At the r2SCAN meta-GGA level, neutral V_{Hf} in C14 HfAl2 in P63/mmc, #194 (36-atom cell, Hf-rich) shows a defect formation energy of 3.1 eV. At the DFT-LDA level, neutral O_{i} in alpha-elemental tin (32-atom cell, from the pure elements) (remark: doubtful: it includes the strain energy of another functional's geometry) shows a defect formation energy of -1.5 eV. According to r2SCAN meta-GGA, neutral V_{Cd} (next to 2 S and 2 Se) in Cd3ZnS2Se2 in P1, #1 (32-atom cell, from the pure elements) (remark: doubtful: it includes the strain energy of another functional's geometry) has a defect formation energy of 4.1 eV. According to MACE-MPA-0 (machine-learned potential), neutral V_{Se} (site 5 of 6) in WMoSe3Te in P3m1, #156 (36-atom cell, from the pure elements) (remark: doubtful: it includes the strain energy of another functional's geometry) has a defect formation energy of 2.7 eV. According to DFT (PBEsol), a neutral Al vacancy (next to 7 Al and 5 Ni) in Ni3Al5 in C2/m (32-atom cell, Al-rich) has a defect formation energy of 1.3 eV. At the PET-OMat-S+D3(BJ) (machine-learned potential) level, neutral V_{Ga} (next to 1 As and 3 P) in Ga3PAs2 in P3m1, #156 (under +0.5% of biaxial strain in the (0001) plane ({111} on the underlying cubic axes), 24-atom cell, from the pure elements) shows a defect formation energy of 3.8 eV. According to DFT (PBEsol), a neutral C interstitial in LaB6 in Pm-3m (28-atom cell, La-rich) has a defect formation energy of 4.3 eV. At the PBE+rVV10L level, neutral Cu_{i} in Hf3S4Se2 in P-3m1, #164 (36-atom cell, from the pure elements) (remark: doubtful: it includes the strain energy of another functional's geometry) shows a defect formation energy of 0.4 eV. At the DFT (PBE) level, a neutral O interstitial in ZnO in F-43m (32-atom cell, Zn-rich) (remark: doubtful: it includes the strain energy of another functional's geometry) shows a defect formation energy of 5.3 eV. According to PET-OMAD-S (machine-learned potential), a neutral Mo vacancy in Mo in Im-3m (54-atom cell, from the pure elements) has a defect formation energy of 3.0 eV. In the lab, Mo (Im-3m) shows a vacancy formation energy of 3 eV (monovacancy formation enthalpy, positron annihilation). According to DFT (PBE), neutral V_{Hf} (next to 4 S and 2 Se) in a sheet of HfSSe (27-atom cell, from the pure elements) (remark: doubtful: it includes the strain energy of another functional's geometry) has a defect formation energy of 6.8 eV. At the PET-MAD-S 1.6 (machine-learned potential) level, a neutral Zn interstitial in Zn3S2Se in P3m1 (36-atom cell, from the pure elements) shows a defect formation energy of 2.8 eV. According to DFT (PBEsol), neutral V_{In} in InAlCTe in R3m, #160 (28-atom cell, from the pure elements) has a defect formation energy of 4.2 eV. At the MACE-MPA-0 (machine-learned potential) level, neutral O_{i} in Mg-Zn-Al compound Mg14ZnAl in Amm2, #38 (32-atom cell, from the pure elements) shows a defect formation energy of -4.4 eV. At the MACE-MPA-0 (machine-learned potential) level, neutral Cu_{i} in ordered Mg0.5Zn0.5O in Cm, #8 (32-atom cell, from the pure elements) shows a defect formation energy of 3.2 eV. According to r2SCAN meta-GGA, neutral V_{Sc} (3-fold site) in Sr2Sc2CAs2 in P-6m2, #187 (28-atom cell, from the pure elements) (remark: doubtful: the cell, or its vacuum, may be too small for this result) has a defect formation energy of 0.9 eV.